DFT results

| Formula | Symmetry | Functional | Remark | Enthalpy of formation [eV/atom] | experiment |
|---|---|---|---|---|---|
| YSc4N5 | Immm | DFT-PBE | - | -1.85 | - |
| Ho2Gd3Ga3 | P63/mcm | PBE+U | - | -0.46 | - |
| In2O3 | C2/m | DFT-r2SCAN | - | -1.75 | In2O3 (Ia-3): formation enthalpy = -221.3 kcal/mol, or -1.919 eV/atom (298 K) |
| TiNbO4 | Cmmm | DFT-r2SCAN | doubtful: it includes the strain energy of another functional's geometry | -3.09 | - |
| LaLuSc2O6 | I-42m | DFT-PBE | - | -3.40 | - |
| HfNbO4 | R-3m | DFT-PBEsol | doubtful: it includes the strain energy of another functional's geometry | -2.95 | - |
| HgPI | R3m | PBE+D3(BJ) | - | -0.01 | - |
| LaTaP2I2 | R-3m | RPBE | - | -0.19 | - |
| HfSSe | P3m1 | PBE+D3(BJ) | - | -1.52 | - |
| VFeP2O8 | P2_1/m | PBE+U | - | -2.50 | - |
| CdF2 | P42/mnm | PET-MAD-S 1.6+D3(BJ) (machine-learned potential) | - | -2.46 | CdF2 (Fm-3m): formation enthalpy = -697.1 kJ/mol (298 K) |
| Pb4C3Ge | P3m1 | rev-vdW-DF2 | - | 1.26 | - |